Simulation summary

Crystal; Symmetry; Case; Method; Result
MoSeTe; No. 164; 2D slab, 2 layers; LDA; ionisation energy 5.83 eV
rock-salt NbC; -; -; PBEsol; DOS near EF (about ±0.4 eV) 0.355 states/eV per atom
B2 AlNi; Pm-3m; Ga substituting for Al, 1 in 16; PBEsol; DOS near EF (about ±0.4 eV) 0.450 states/eV per atom
SnGeO4; Pmmm; -; r2SCAN; formation energy per atom -1.79 eV per atom